Calculations on HoMoB4 (Pbam) with DFT (r2SCAN) yield a formation energy of -0.70 eV per atom.
Calculations on SrSi6N8 (Imm2) with DFT (r2SCAN) yield a formation energy of -1.30 eV per atom.
Calculations on paramontroseite vanadium dioxide with hybrid DFT (HSE06) yield a formation energy of -2.54 eV per atom. Measurements on VO2 (II) find a formation enthalpy of -721 kJ/mol (298 K).
With DFT (r2SCAN), we obtain for Y3NiAlS7 (P63) a formation energy of -1.85 eV per atom.